Computed values

With GGA-PBE, we obtain for GeAs2S2Te2 (I-4m2) a volume per atom of 23.9 Å³ per atom.